Simulation summary

At the PBEsol with spin–orbit coupling + Landauer transport level, the Σ33 (441)[1-10] symmetric tilt grain boundary in fcc Ir (remark: the same calculation in r2SCAN missed its lab check; may include another fault beside the boundary) shows a specific resistance of 0.689 fΩ m², an electron reflection coefficient R (mean) of 56.8 % and a Landauer–Büttiker conductance per unit area of 0.8243 ×10¹⁵ S/m².